Simulation summary

MoVNb [P3m1]
functional: hybrid DFT (HSE06)
θ$_{D}$ from the mean sound velocity: 380.9 K